Computed values

formula  symmetry  system  method  remark  principal ⁷Li hyperfine value (smallest in size) [MHz]  principal ⁷Li hyperfine value (middle in size) [MHz]  principal ⁷Li hyperfine value (largest in size) [MHz]
AlN  -  Li at the Al position (Li_Al), charge +1, spin 3/2, about C3v symmetry, nucleus: Li with 4 N at 2.01 to 2.10 Å, part of the defect, 2.09 Å from the atom with the most spin  hybrid DFT (HSE06)  -  -0.91  -0.91  -4.14
ZnO  -  Li at the Zn position neighboring S at the O position (Li_Zn–S_O), charge 0, spin 1/2, about Cs symmetry, nucleus: Li with 3 O at 1.87 to 1.88 Å and 1 S at 2.43 Å, part of the defect, 2.43 Å from the atom with the most spin  hybrid DFT (HSE06)  this charge is never the stable one  -0.55  -6.70  -6.82
low quartz (SiO2)  -  Hf at the Si position neighboring a Li interstitial defect (Hf_Si–Li_i), charge 0, spin 1/2, about C2 symmetry, nucleus: Li with 4 O at 1.82 to 1.98 Å and 1 Si at 2.57 Å, part of the defect, 2.9 Å from the atom with the most spin  hybrid DFT (HSE06)  this charge is never the stable one  8.75  9.26  11.1
monoclinic HfO2  P21/c  Ti at the Hf position neighboring a Li interstitial defect (Ti_Hf–Li_i), charge 0, spin 1/2, about C1 symmetry, nucleus: Li with 5 O at 1.86 to 2.10 Å, 1 Ti at 2.31 Å and 1 Hf at 2.66 Å, part of the defect, 2.31 Å from the atom with the most spin  hybrid DFT (HSE06)  -  8.48  8.55  19.1